Simulation summary

r2SCAN run on (103)-oriented MgCoNi surface (Imma) finished: surface energy = 1.85 J m⁻²